First-principles data

According to vdW-DF-C09, ordered AlP0.4Sb0.2As0.4 in C2, No. 5 has an energy of mixing from Al5P2As3 and Al5P2Sb3 in the C2 structure of 8.310 meV/atom.